First-principles data

When Cs2NaCoC6N6 (Fm-3m) (+1.2% biaxial strain in the (001) plane) is calculated with GGA-PBEsol, the V/N is 20.4 Å^3/atom.
We ran SCAN+rVV10 on Mg2TiAu2Ga2 (R-3m, no. 166) and found that its V/N is 17.3 Å^3/atom.